Relaxed structures from a DFT study of these cases:
- (benzene)(1,3-cyclohexadiene)ruthenium adsorbed on hydroxylated monoclinic ZrO2(-111), with 4.5 bridging OH per nm²
- the reaction O-H* + Ru(C6H6)(chd) → O-Ru(C6H6)(chd·H)* (Ru(C6H6)(chd) = (benzene)(1,3-cyclohexadiene)ruthenium) on hydroxylated monoclinic ZrO2(-111), with 4.5 bridging OH per nm²
- the reaction Ru(C6H6)(chd) → Ru(C6H6)* + chd (Ru(C6H6)(chd) = (benzene)(1,3-cyclohexadiene)ruthenium) on hydroxylated monoclinic ZrO2(-111), with 4.5 bridging OH per nm²
- the reaction O-H* + Ru(C6H6)(chd) → O-Ru(chd)(C6H6·H)* (Ru(C6H6)(chd) = (benzene)(1,3-cyclohexadiene)ruthenium) on hydroxylated monoclinic ZrO2(-111), with 4.5 bridging OH per nm²

They can include metastable forms and reference structures, such as a clean host or a free molecule. Learned potentials proposed many of the starting structures, and made any amorphous part.

A slab (C12H26O78RuZr36), relaxed in r2SCAN+rVV10 with the first 45 atoms held:
153
Lattice="11.9703 0 0 -4.9808 11.1149 0 0 0 32.5" pbc="T T F"
H 0.136 2.003 6.001
H 6.455 5.707 6.001
H 0.808 9.414 6
H 7.439 2.71 6.131
H 1.79 6.416 6.131
H -3.862 10.115 6.135
O -0.314 2.757 6.399
O 6.005 6.461 6.4
O 0.357 10.167 6.4
O 7.946 3.331 6.665
O 2.297 7.037 6.664
O -3.355 10.739 6.665
O 10.665 0.424 7.316
O 5.014 4.129 7.315
O -0.636 7.834 7.316
O 4.15 0.677 7.63
O 8.146 0.699 7.563
Zr 9.684 2.355 7.648
O -1.501 4.382 7.631
O 2.496 4.404 7.561
Zr 4.033 6.059 7.648
O -3.154 8.109 7.562
O 4.819 8.087 7.63
Zr -1.617 9.764 7.648
Zr 3.741 2.632 8.046
Zr -1.91 6.337 8.046
Zr 4.411 10.042 8.046
Zr 6.226 0.108 8.101
Zr 0.575 3.813 8.1
Zr 6.894 7.518 8.101
O 1.75 2.014 8.175
O 8.07 5.719 8.178
O 2.42 9.424 8.178
Zr 0.501 0.4 8.405
Zr 6.821 4.106 8.405
Zr 1.17 7.811 8.405
O 5.89 2.14 8.743
O 0.24 5.845 8.743
O 6.559 9.55 8.743
O -0.659 2.231 9.026
O 5.661 5.936 9.027
O 0.01 9.641 9.027
O 8.57 3.07 9.241
O 2.919 6.775 9.241
O -2.731 10.48 9.24
O 3.798 3.011 9.989
O -1.853 6.721 9.985
O 4.466 10.427 9.989
O 6.688 0.196 10.321
O 1.036 3.899 10.315
O 7.351 7.606 10.316
O 0.241 0.317 10.545
O 6.562 4.019 10.546
O 0.911 7.725 10.546
Zr 5.564 2.03 10.844
Zr -0.088 5.734 10.843
Zr 6.226 9.443 10.848
O 4.247 0.465 11.009
O -1.405 4.17 11.007
O 4.914 7.873 11.013
Zr -0.281 2.341 11.171
Zr 6.036 6.045 11.169
Zr 0.387 9.751 11.167
Zr 8.62 3.559 11.261
Zr 2.967 7.257 11.263
Zr -2.682 10.971 11.262
O 9.745 1.729 11.428
O 4.092 5.428 11.418
O -1.557 9.14 11.422
Zr 8.429 0.158 11.593
Zr 2.774 3.862 11.586
Zr -2.877 7.573 11.577
O 1.775 1.877 11.887
O 8.094 5.584 11.882
O 2.446 9.282 11.886
O 7.307 1.996 12.117
O 1.649 5.696 12.11
O -3.997 9.406 12.104
O 4.547 2.881 12.441
O -1.115 6.59 12.433
O 5.202 10.286 12.447
O -0.208 2.865 13.194
O 6.091 6.538 13.198
O 0.447 10.254 13.192
O 8.998 3.677 13.395
O 3.338 7.351 13.397
O -2.304 11.078 13.398
O 8.092 0.045 13.699
O 2.457 3.753 13.688
O -3.206 7.466 13.682
Zr 1.526 1.785 14.036
Zr 7.846 5.495 14.024
Zr 2.197 9.184 14.021
O 0.265 0.172 14.209
Zr 7.774 2.09 14.325
O 6.596 3.887 14.264
Zr 2.109 5.782 14.335
O 0.936 7.593 14.263
Zr -3.542 9.498 14.316
Zr 4.609 3.263 14.378
Zr -1.055 6.974 14.368
Zr 5.263 10.672 14.395
O 9.832 1.528 14.771
Zr -1.342 3.564 14.769
O 0.173 5.21 14.823
O 4.192 5.217 14.809
Zr 4.967 7.238 14.788
O -1.461 8.938 14.791
Zr -0.675 10.947 14.776
O 5.856 1.495 14.881
O 6.516 8.897 14.857
O 3.339 1.756 15.113
O -2.334 5.487 15.124
O 3.989 9.155 15.109
O 0.389 2.59 15.726
O 6.713 6.277 15.77
O 1.065 9.978 15.769
O 8.669 3.146 16.04
O 2.985 6.835 16.039
O -2.673 10.54 16.043
H 1.577 10.645 16.241
H 7.218 6.923 16.276
H 8.216 3.902 16.43
H 2.528 7.592 16.424
H 11.433 0.076 16.471
H 1.862 0.116 16.551
H 0.325 2.127 16.576
H 2.667 2.237 17.143
H 4.88 10.641 17.12
C 5.894 10.975 17.393
H 10.335 1.975 17.65
H 7.452 9.478 17.565
H 1.092 4.052 17.831
C 10.805 1.152 18.184
C 2.391 2.351 18.184
C 6.638 9.885 18.168
H 5.965 9.047 18.399
C 1.509 3.397 18.586
H 3.525 0.637 18.85
C 2.898 1.465 19.156
Ru 0.674 1.46 19.331
C 7.196 10.464 19.452
C 10.56 1.108 19.594
C 1.175 3.576 19.943
H -4.043 9.837 19.958
H 9.938 1.828 20.112
H 0.499 4.37 20.235
C 11.315 0.125 20.295
C 2.53 1.608 20.517
C 1.654 2.655 20.906
H 2.879 0.893 21.25
H 11.302 0.062 21.377
H 1.356 2.749 21.943

A slab (C12H26O78RuZr36), relaxed in r2SCAN+rVV10 with the first 45 atoms held:
153
Lattice="11.9703 0 0 -4.9808 11.1149 0 0 0 32.5" pbc="T T F"
H 0.136 2.003 6.001
H 6.455 5.707 6.001
H 0.808 9.414 6
H 7.439 2.71 6.131
H 1.79 6.416 6.131
H -3.862 10.115 6.135
O -0.314 2.757 6.399
O 6.005 6.461 6.4
O 0.357 10.167 6.4
O 7.946 3.331 6.665
O 2.297 7.037 6.664
O -3.355 10.739 6.665
O 10.665 0.424 7.316
O 5.014 4.129 7.315
O -0.636 7.834 7.316
O 4.15 0.677 7.63
O 8.146 0.699 7.563
Zr 9.684 2.355 7.648
O -1.501 4.382 7.631
O 2.496 4.404 7.561
Zr 4.033 6.059 7.648
O -3.154 8.109 7.562
O 4.819 8.087 7.63
Zr -1.617 9.764 7.648
Zr 3.741 2.632 8.046
Zr -1.91 6.337 8.046
Zr 4.411 10.042 8.046
Zr 6.226 0.108 8.101
Zr 0.575 3.813 8.1
Zr 6.894 7.518 8.101
O 1.75 2.014 8.175
O 8.07 5.719 8.178
O 2.42 9.424 8.178
Zr 0.501 0.4 8.405
Zr 6.821 4.106 8.405
Zr 1.17 7.811 8.405
O 5.89 2.14 8.743
O 0.24 5.845 8.743
O 6.559 9.55 8.743
O -0.659 2.231 9.026
O 5.661 5.936 9.027
O 0.01 9.641 9.027
O 8.57 3.07 9.241
O 2.919 6.775 9.241
O -2.731 10.48 9.24
O 3.796 3.013 9.992
O -1.853 6.714 9.989
O 4.468 10.425 9.986
O 6.682 0.199 10.319
O 1.039 3.902 10.322
O 7.356 7.603 10.315
O 0.242 0.314 10.546
O 6.562 4.022 10.545
O 0.91 7.723 10.546
Zr -0.087 5.734 10.845
Zr 6.232 9.439 10.844
Zr 5.555 2.036 10.853
O 4.244 0.464 11.019
O -1.403 4.169 11.009
O 4.915 7.875 11.007
Zr -0.281 2.341 11.169
Zr 6.036 6.045 11.168
Zr 0.385 9.751 11.169
Zr 8.621 3.558 11.259
Zr 2.969 7.264 11.258
Zr -2.683 10.962 11.263
O 9.744 1.726 11.42
O 4.091 5.435 11.419
O -1.561 9.132 11.413
Zr 8.425 0.16 11.579
Zr 2.783 3.862 11.599
Zr -2.876 7.567 11.586
O 1.778 1.873 11.887
O 8.097 5.578 11.885
O 2.444 9.289 11.877
O 7.305 2 12.108
O 1.654 5.7 12.118
O -4.002 9.397 12.111
O -1.109 6.585 12.444
O 5.208 10.287 12.438
O 4.544 2.893 12.456
O -0.23 2.837 13.194
O 6.104 6.554 13.19
O 0.437 10.227 13.197
O 8.995 3.664 13.396
O 3.338 7.384 13.391
O -2.312 11.05 13.392
O 8.097 0.048 13.681
O 2.438 3.75 13.705
O -3.203 7.456 13.693
Zr 1.526 1.771 14.019
Zr 7.846 5.484 14.021
Zr 2.192 9.194 14.018
O 0.265 0.173 14.253
Zr 7.763 2.085 14.31
O 6.588 3.887 14.274
Zr 2.114 5.793 14.318
O 0.938 7.587 14.268
Zr -3.534 9.491 14.33
Zr 4.595 3.262 14.417
Zr -1.051 6.962 14.384
Zr 5.268 10.671 14.376
O 4.187 5.249 14.743
O 5.849 1.47 14.81
O 9.836 1.515 14.797
Zr -1.348 3.537 14.788
Zr 4.968 7.259 14.77
O -1.464 8.918 14.811
Zr -0.681 10.948 14.791
O 0.192 5.195 14.875
O 6.51 8.9 14.868
O 3.324 1.737 15.083
O -2.33 5.463 15.122
O 3.989 9.178 15.118
O 0.392 2.555 15.761
O 6.699 6.265 15.773
O 1.067 9.977 15.769
O 8.641 3.131 16.039
O 3.007 6.84 16.04
O -2.659 10.549 16.034
H 0.928 3.179 16.264
H 7.206 6.904 16.285
H 1.579 10.624 16.267
H 1.882 0.198 16.424
H 8.205 3.903 16.418
H 2.555 7.595 16.432
H 5.632 4.434 16.969
C 4.987 3.637 17.332
H 3.237 4.919 17.442
H 6.588 2.191 17.512
C 3.624 3.926 17.648
C 5.529 2.366 17.663
C 4.711 1.35 18.216
C 2.789 2.901 18.169
H 1.757 3.11 18.426
H 5.125 0.386 18.481
C 3.342 1.639 18.478
H 2.727 0.888 18.958
Ru 4.581 3.177 19.48
H 7.205 4.051 20.051
H 5.373 5.748 20.395
C 6.326 3.745 20.616
C 5.292 4.728 20.754
C 4.072 4.212 21.272
H 3.176 4.82 21.327
H 7.238 1.966 21.373
C 4.104 2.807 21.551
C 6.599 2.77 21.744
H 3.143 2.342 21.763
H 5.254 1.119 22.174
C 5.282 2.205 22.29
H 7.168 3.272 22.538
H 5.185 2.401 23.366

A slab (C12H26O78RuZr36), relaxed in r2SCAN+rVV10 with the first 45 atoms held:
153
Lattice="11.9703 0 0 -4.9808 11.1149 0 0 0 32.5" pbc="T T F"
H 0.136 2.003 6.001
H 6.455 5.707 6.001
H 0.808 9.414 6
H 7.439 2.71 6.131
H 1.79 6.416 6.131
H -3.862 10.115 6.135
O -0.314 2.757 6.399
O 6.005 6.461 6.4
O 0.357 10.167 6.4
O 7.946 3.331 6.665
O 2.297 7.037 6.664
O -3.355 10.739 6.665
O 10.665 0.424 7.316
O 5.014 4.129 7.315
O -0.636 7.834 7.316
O 4.15 0.677 7.63
O 8.146 0.699 7.563
Zr 9.684 2.355 7.648
O -1.501 4.382 7.631
O 2.496 4.404 7.561
Zr 4.033 6.059 7.648
O -3.154 8.109 7.562
O 4.819 8.087 7.63
Zr -1.617 9.764 7.648
Zr 3.741 2.632 8.046
Zr -1.91 6.337 8.046
Zr 4.411 10.042 8.046
Zr 6.226 0.108 8.101
Zr 0.575 3.813 8.1
Zr 6.894 7.518 8.101
O 1.75 2.014 8.175
O 8.07 5.719 8.178
O 2.42 9.424 8.178
Zr 0.501 0.4 8.405
Zr 6.821 4.106 8.405
Zr 1.17 7.811 8.405
O 5.89 2.14 8.743
O 0.24 5.845 8.743
O 6.559 9.55 8.743
O -0.659 2.231 9.026
O 5.661 5.936 9.027
O 0.01 9.641 9.027
O 8.57 3.07 9.241
O 2.919 6.775 9.241
O -2.731 10.48 9.24
O 3.798 3.015 9.986
O -1.854 6.718 9.992
O 4.467 10.419 9.989
O 6.686 0.193 10.315
O 1.032 3.904 10.319
O 7.359 7.607 10.322
O 0.241 0.313 10.545
O 6.562 4.02 10.547
O 0.911 7.727 10.545
Zr 5.563 2.029 10.843
Zr 6.233 9.439 10.845
Zr -0.095 5.741 10.853
O 4.245 0.465 11.006
O -1.405 4.169 11.019
O 4.917 7.873 11.009
Zr -0.284 2.341 11.168
Zr 6.039 6.046 11.17
Zr 0.386 9.75 11.168
Zr 8.618 3.552 11.263
Zr 2.971 7.262 11.259
Zr -2.681 10.969 11.258
O 9.74 1.722 11.413
O 4.094 5.431 11.42
O -1.559 9.14 11.419
Zr 8.425 0.157 11.586
Zr 2.774 3.864 11.579
Zr -2.867 7.567 11.599
O 1.775 1.879 11.876
O 8.098 5.578 11.887
O 2.447 9.283 11.884
O 7.3 1.988 12.11
O 1.655 5.705 12.108
O -3.996 9.405 12.119
O 4.538 2.877 12.438
O 5.211 10.29 12.444
O -1.106 6.598 12.457
O -0.232 2.816 13.196
O 6.091 6.542 13.196
O 0.454 10.259 13.19
O 8.99 3.641 13.392
O 3.346 7.369 13.396
O -2.312 11.089 13.391
O 8.098 0.046 13.692
O 2.447 3.753 13.681
O -3.211 7.455 13.706
Zr 1.522 1.784 14.018
Zr 7.846 5.476 14.02
Zr 2.197 9.189 14.021
O 0.269 0.177 14.269
Zr 7.766 2.082 14.33
O 6.585 3.877 14.25
Zr 2.114 5.79 14.31
O 0.938 7.592 14.271
Zr -3.538 9.498 14.316
Zr 4.598 3.261 14.375
Zr -1.054 6.967 14.418
Zr 5.269 10.667 14.384
O -1.462 8.954 14.743
O 9.837 1.509 14.81
Zr -1.351 3.538 14.789
O 0.199 5.176 14.81
O 4.186 5.219 14.796
Zr 4.973 7.242 14.788
Zr -0.681 10.965 14.769
O 5.84 1.49 14.868
O 6.511 8.9 14.872
O 3.32 1.768 15.118
O -2.326 5.443 15.086
O 3.99 9.169 15.123
O 0.396 2.569 15.77
O 6.712 6.255 15.761
O 1.049 9.97 15.773
O 8.642 3.138 16.035
O 2.993 6.835 16.039
O -2.643 10.545 16.039
H 0.91 3.217 16.264
H 7.252 6.859 16.285
H 1.557 10.606 16.288
H 1.885 0.184 16.435
H 8.201 3.902 16.424
H 2.558 7.607 16.42
H 0.069 8.1 16.95
C -0.598 7.327 17.323
H -2.302 8.66 17.359
H 0.959 5.828 17.57
C -1.961 7.654 17.579
C -0.092 6.053 17.717
C -0.979 5.068 18.226
C -2.832 6.702 18.162
H 8.115 6.961 18.403
H -0.609 4.091 18.514
C -2.323 5.412 18.487
H 9.002 4.691 18.975
Ru -1.059 6.946 19.467
H -0.554 9.686 19.863
H 1.338 8.123 20.436
C -0.778 8.821 20.485
C 0.318 7.937 20.753
H -2.713 9.521 21.054
C -0.068 6.699 21.338
H 0.643 5.895 21.49
C -1.852 9.047 21.53
C -1.479 6.571 21.552
H -1.833 5.577 21.819
H -3.326 7.532 22.037
C -2.258 7.714 22.173
H -1.491 9.755 22.288
H -2.085 7.733 23.257

A slab (C12H26O78RuZr36), relaxed in r2SCAN+rVV10 with the first 45 atoms held:
153
Lattice="11.9703 0 0 -4.9808 11.1149 0 0 0 32.5" pbc="T T F"
H 0.136 2.003 6.001
H 6.455 5.707 6.001
H 0.808 9.414 6
H 7.439 2.71 6.131
H 1.79 6.416 6.131
H -3.862 10.115 6.135
O -0.314 2.757 6.399
O 6.005 6.461 6.4
O 0.357 10.167 6.4
O 7.946 3.331 6.665
O 2.297 7.037 6.664
O -3.355 10.739 6.665
O 10.665 0.424 7.316
O 5.014 4.129 7.315
O -0.636 7.834 7.316
O 4.15 0.677 7.63
O 8.146 0.699 7.563
Zr 9.684 2.355 7.648
O -1.501 4.382 7.631
O 2.496 4.404 7.561
Zr 4.033 6.059 7.648
O -3.154 8.109 7.562
O 4.819 8.087 7.63
Zr -1.617 9.764 7.648
Zr 3.741 2.632 8.046
Zr -1.91 6.337 8.046
Zr 4.411 10.042 8.046
Zr 6.226 0.108 8.101
Zr 0.575 3.813 8.1
Zr 6.894 7.518 8.101
O 1.75 2.014 8.175
O 8.07 5.719 8.178
O 2.42 9.424 8.178
Zr 0.501 0.4 8.405
Zr 6.821 4.106 8.405
Zr 1.17 7.811 8.405
O 5.89 2.14 8.743
O 0.24 5.845 8.743
O 6.559 9.55 8.743
O -0.659 2.231 9.026
O 5.661 5.936 9.027
O 0.01 9.641 9.027
O 8.57 3.07 9.241
O 2.919 6.775 9.241
O -2.731 10.48 9.24
O 3.797 3.011 9.99
O -1.854 6.718 9.986
O 4.467 10.424 9.987
O 6.685 0.197 10.319
O 1.035 3.9 10.317
O 7.353 7.606 10.316
O 0.241 0.316 10.546
O 6.562 4.02 10.546
O 0.91 7.724 10.545
Zr 5.561 2.032 10.845
Zr -0.087 5.735 10.843
Zr 6.23 9.44 10.843
O 4.246 0.465 11.013
O -1.404 4.169 11.012
O 4.915 7.873 11.011
Zr -0.282 2.341 11.171
Zr 6.036 6.045 11.171
Zr 0.385 9.75 11.169
Zr 8.62 3.557 11.263
Zr 2.968 7.259 11.263
Zr -2.683 10.971 11.264
O 9.744 1.726 11.425
O 4.093 5.43 11.419
O -1.561 9.139 11.419
Zr 8.423 0.158 11.585
Zr 2.775 3.864 11.588
Zr -2.877 7.571 11.58
O 1.773 1.878 11.888
O 8.095 5.58 11.885
O 2.446 9.282 11.883
O 7.304 1.997 12.115
O 1.651 5.699 12.111
O -4 9.405 12.111
O 4.547 2.884 12.445
O -1.115 6.593 12.431
O 5.205 10.286 12.438
O -0.222 2.845 13.199
O 6.094 6.544 13.198
O 0.444 10.243 13.194
O 8.998 3.665 13.4
O 3.34 7.36 13.398
O -2.306 11.072 13.397
O 8.091 0.045 13.686
O 2.455 3.756 13.688
O -3.207 7.463 13.684
Zr 1.528 1.788 14.038
Zr 7.845 5.49 14.025
Zr 2.197 9.186 14.022
O 0.269 0.164 14.243
Zr 7.771 2.084 14.326
O 6.595 3.885 14.269
Zr 2.11 5.786 14.338
O 0.938 7.592 14.266
Zr -3.532 9.497 14.32
Zr 4.605 3.264 14.385
Zr -1.055 6.97 14.369
Zr 5.266 10.665 14.375
O 9.824 1.505 14.805
Zr -1.337 3.561 14.778
O 0.17 5.212 14.809
O 4.196 5.224 14.797
Zr 4.967 7.241 14.791
O -1.466 8.93 14.798
Zr -0.675 10.95 14.785
O 5.854 1.493 14.878
O 6.521 8.903 14.882
O 3.336 1.755 15.108
O -2.334 5.481 15.125
O 3.996 9.169 15.115
O 0.38 2.582 15.696
O 6.714 6.273 15.77
O 1.067 9.975 15.767
O 8.666 3.144 16.048
O 2.999 6.844 16.035
O -2.625 10.565 16.043
H 7.222 6.926 16.262
H 1.578 10.619 16.269
H 8.217 3.906 16.432
H 2.544 7.596 16.431
H 1.972 0.225 16.472
H 11.728 0.191 16.618
H 0.526 2.389 16.643
H 2.321 3.744 16.655
H 9.914 1.733 17.382
H 0.428 4.748 17.493
C 11.495 0.272 17.675
C 2.369 3.819 17.745
H 3.042 1.714 17.847
H 3.31 4.334 17.975
C 10.494 1.167 18.102
C 1.173 4.607 18.283
H -3.876 10.021 18.258
C 2.394 2.425 18.356
H 1.478 5.614 18.596
C -4.674 10.661 18.611
Ru 0.452 1.716 19.124
C 0.543 3.869 19.446
C 10.278 1.335 19.498
H 9.547 2.055 19.842
C 2.362 2.341 19.787
H -0.351 4.337 19.853
C 7.051 10.816 19.996
C 11.016 0.58 20.438
H 2.98 1.672 20.376
C 1.362 3.163 20.384
H -4.318 10.274 20.715
H 10.845 0.723 21.498
H 1.169 3.137 21.45

A slab (C12H26O78RuZr36), relaxed in r2SCAN+rVV10 with the first 45 atoms held:
153
Lattice="11.9703 0 0 -4.9808 11.1149 0 0 0 32.5" pbc="T T F"
H 0.136 2.003 6.001
H 6.455 5.707 6.001
H 0.808 9.414 6
H 7.439 2.71 6.131
H 1.79 6.416 6.131
H -3.862 10.115 6.135
O -0.314 2.757 6.399
O 6.005 6.461 6.4
O 0.357 10.167 6.4
O 7.946 3.331 6.665
O 2.297 7.037 6.664
O -3.355 10.739 6.665
O 10.665 0.424 7.316
O 5.014 4.129 7.315
O -0.636 7.834 7.316
O 4.15 0.677 7.63
O 8.146 0.699 7.563
Zr 9.684 2.355 7.648
O -1.501 4.382 7.631
O 2.496 4.404 7.561
Zr 4.033 6.059 7.648
O -3.154 8.109 7.562
O 4.819 8.087 7.63
Zr -1.617 9.764 7.648
Zr 3.741 2.632 8.046
Zr -1.91 6.337 8.046
Zr 4.411 10.042 8.046
Zr 6.226 0.108 8.101
Zr 0.575 3.813 8.1
Zr 6.894 7.518 8.101
O 1.75 2.014 8.175
O 8.07 5.719 8.178
O 2.42 9.424 8.178
Zr 0.501 0.4 8.405
Zr 6.821 4.106 8.405
Zr 1.17 7.811 8.405
O 5.89 2.14 8.743
O 0.24 5.845 8.743
O 6.559 9.55 8.743
O -0.659 2.231 9.026
O 5.661 5.936 9.027
O 0.01 9.641 9.027
O 8.57 3.07 9.241
O 2.919 6.775 9.241
O -2.731 10.48 9.24
O 3.796 3.009 9.993
O -1.848 6.729 9.989
O 4.464 10.431 9.981
O 6.682 0.198 10.31
O 1.038 3.896 10.324
O 7.351 7.598 10.31
O 0.245 0.321 10.544
O 6.563 4.022 10.547
O 0.911 7.721 10.541
Zr 5.558 2.03 10.847
Zr 6.227 9.443 10.847
Zr -0.091 5.736 10.853
O 4.242 0.463 11.02
O -1.405 4.176 11.006
O 4.916 7.87 11.019
Zr 0.396 9.743 11.133
Zr -0.28 2.34 11.174
Zr 6.04 6.044 11.17
Zr 8.619 3.566 11.259
Zr 2.973 7.252 11.259
Zr -2.687 10.959 11.274
O 9.743 1.738 11.419
O 4.09 5.422 11.415
O -1.544 9.141 11.441
Zr 8.431 0.167 11.581
Zr 2.774 3.857 11.598
Zr -2.877 7.575 11.582
O 1.785 1.863 11.904
O 8.103 5.595 11.886
O 2.453 9.28 11.867
O 7.303 1.999 12.108
O 1.651 5.693 12.117
O -4 9.399 12.076
O 5.194 10.308 12.425
O 4.542 2.875 12.458
O -1.102 6.605 12.454
O -0.215 2.867 13.189
O 6.089 6.504 13.198
O 0.488 10.295 13.151
O 8.988 3.677 13.387
O 3.346 7.354 13.392
O -2.33 11.044 13.456
O 8.098 0.054 13.689
O 2.448 3.746 13.711
O -3.177 7.483 13.697
Zr 1.523 1.773 14.042
Zr 7.837 5.495 14.033
Zr 2.232 9.178 14.004
O 0.243 0.192 14.21
O 0.925 7.618 14.231
Zr 7.79 2.104 14.316
O 6.587 3.886 14.278
Zr 2.111 5.793 14.331
Zr 4.595 3.259 14.399
Zr -1.056 7.018 14.393
Zr -3.581 9.475 14.362
Zr 5.254 10.677 14.382
O 6.431 8.869 14.688
Zr -0.571 10.97 14.683
O 9.84 1.548 14.76
Zr -1.342 3.571 14.772
O 4.183 5.212 14.813
Zr 4.982 7.255 14.788
O 5.863 1.494 14.853
O 0.185 5.241 14.871
O -1.48 9.029 14.906
O 3.334 1.705 15.128
O -2.314 5.485 15.082
O 3.968 9.17 15.104
O 1.088 9.97 15.741
O 0.384 2.587 15.758
O 6.736 6.31 15.763
O 8.674 3.16 16.028
O 2.97 6.85 16.028
H 0.9 3.172 16.322
O -3.413 10.212 16.314
H 1.607 10.576 16.281
H 7.232 6.898 16.36
H 2.497 7.59 16.427
H 8.216 3.895 16.452
H -4.093 10.874 16.508
H 4.718 11.058 16.9
H -2.575 6.361 17.125
H -1.059 8.473 17.137
H 4.643 8.594 17.403
C 5.473 10.593 17.531
H -0.44 1.296 17.858
C 5.379 9.225 17.891
C -2.548 7.062 17.953
C -1.673 8.184 17.985
C 11.426 0.251 18.127
Ru -3.675 8.865 18.114
C 6.086 8.717 18.977
H 7.756 6.269 19.056
C 8.564 7.001 19.107
C -1.839 9.024 19.133
H -1.363 10.004 19.081
C -4.639 10.784 19.074
H 5.851 7.728 19.347
H 1.08 0.307 19.547
C 7.041 9.516 19.672
C -2.796 7.165 20.489
C -1.911 8.419 20.518
H 7.354 9.266 20.678
H -2.224 6.269 20.756
H -0.899 8.187 20.874
H 8.374 7.24 21.231
H -2.31 9.162 21.214

A slab (C12H26O78RuZr36), relaxed in r2SCAN+rVV10 with the first 45 atoms held:
153
Lattice="11.9703 0 0 -4.9808 11.1149 0 0 0 32.5" pbc="T T F"
H 0.136 2.003 6.001
H 6.455 5.707 6.001
H 0.808 9.414 6
H 7.439 2.71 6.131
H 1.79 6.416 6.131
H -3.862 10.115 6.135
O -0.314 2.757 6.399
O 6.005 6.461 6.4
O 0.357 10.167 6.4
O 7.946 3.331 6.665
O 2.297 7.037 6.664
O -3.355 10.739 6.665
O 10.665 0.424 7.316
O 5.014 4.129 7.315
O -0.636 7.834 7.316
O 4.15 0.677 7.63
O 8.146 0.699 7.563
Zr 9.684 2.355 7.648
O -1.501 4.382 7.631
O 2.496 4.404 7.561
Zr 4.033 6.059 7.648
O -3.154 8.109 7.562
O 4.819 8.087 7.63
Zr -1.617 9.764 7.648
Zr 3.741 2.632 8.046
Zr -1.91 6.337 8.046
Zr 4.411 10.042 8.046
Zr 6.226 0.108 8.101
Zr 0.575 3.813 8.1
Zr 6.894 7.518 8.101
O 1.75 2.014 8.175
O 8.07 5.719 8.178
O 2.42 9.424 8.178
Zr 0.501 0.4 8.405
Zr 6.821 4.106 8.405
Zr 1.17 7.811 8.405
O 5.89 2.14 8.743
O 0.24 5.845 8.743
O 6.559 9.55 8.743
O -0.659 2.231 9.026
O 5.661 5.936 9.027
O 0.01 9.641 9.027
O 8.57 3.07 9.241
O 2.919 6.775 9.241
O -2.731 10.48 9.24
O 3.794 3.017 9.979
O -1.857 6.712 9.995
O 4.473 10.435 9.993
O 6.684 0.185 10.311
O 1.029 3.901 10.304
O 7.357 7.603 10.329
O 0.243 0.311 10.54
O 6.566 4.026 10.544
O 0.913 7.728 10.549
Zr 5.561 2.029 10.843
Zr -0.095 5.734 10.847
Zr 6.225 9.444 10.862
O 4.249 0.461 11.024
O -1.409 4.167 11.025
O 4.915 7.883 11.012
Zr -0.271 2.331 11.13
Zr 6.04 6.045 11.173
Zr 0.392 9.748 11.171
Zr 8.613 3.547 11.276
Zr 2.968 7.268 11.259
Zr -2.676 10.956 11.257
O 9.758 1.732 11.444
O 4.09 5.442 11.408
O -1.563 9.127 11.412
Zr 8.429 0.164 11.591
Zr 2.778 3.872 11.574
Zr -2.876 7.562 11.602
O 1.787 1.869 11.864
O 8.102 5.565 11.909
O 2.459 9.3 11.89
O 7.3 1.987 12.074
O 1.647 5.697 12.104
O -3.997 9.402 12.123
O 4.534 2.915 12.416
O -1.109 6.581 12.462
O 5.225 10.318 12.467
O -0.172 2.884 13.143
O 6.099 6.554 13.19
O 0.435 10.187 13.196
O 3.323 7.36 13.379
O -2.3 11.071 13.394
O 8.954 3.633 13.463
O 8.13 0.077 13.713
O 2.449 3.753 13.682
O -3.208 7.448 13.715
Zr 1.569 1.771 14.009
Zr 2.183 9.188 14.028
Zr 7.836 5.477 14.051
O 0.257 0.214 14.237
O 6.574 3.886 14.295
Zr 2.14 5.802 14.315
O 0.936 7.587 14.297
Zr -3.54 9.501 14.334
Zr 7.721 2.055 14.37
Zr 4.581 3.257 14.369
Zr -1.058 6.962 14.405
Zr 5.271 10.725 14.419
O 5.732 1.442 14.627
Zr -1.23 3.563 14.671
O 4.189 5.242 14.757
Zr 4.971 7.266 14.773
O -1.471 8.913 14.809
Zr -0.672 10.962 14.784
O 9.824 1.654 14.913
O 0.212 5.198 14.85
O 6.512 8.956 14.884
O 4.009 9.157 15.04
O 3.296 1.776 15.139
O -2.321 5.402 15.134
O 0.427 2.571 15.737
O 6.703 6.321 15.758
O 1.087 10.032 15.761
O 3.035 6.851 16.026
O -2.666 10.558 16.027
H 0.949 3.181 16.27
H 7.216 6.938 16.291
H 1.852 0.185 16.433
O 7.697 2.507 16.401
H 1.57 10.617 16.365
H 3.954 11.059 16.422
H 2.592 7.593 16.455
H 6.947 3.105 16.567
H 4.31 3.761 16.949
H 10.657 1.501 17.49
C 4.046 11.086 17.504
H 4.214 1.335 17.563
C 5.037 3.328 17.633
H 2.87 9.32 17.73
H 6.099 5.173 17.879
C 4.941 1.986 18.041
H 4.579 9.063 18.022
C 9.939 0.926 18.064
C 5.994 4.15 18.218
C 3.755 9.771 18.187
Ru 7.994 1.623 18.347
C 5.702 1.5 19.103
C 6.83 3.651 19.228
H 5.494 0.516 19.503
C 9.691 1.157 19.46
H 7.525 4.327 19.714
C 3.516 10.015 19.683
C 6.608 2.364 19.794
C 8.628 0.374 20.001
H 10.227 1.922 20.013
H 2.517 9.675 19.968
H 4.22 9.433 20.294
H 6.904 2.151 20.811
H 8.314 0.635 21.009
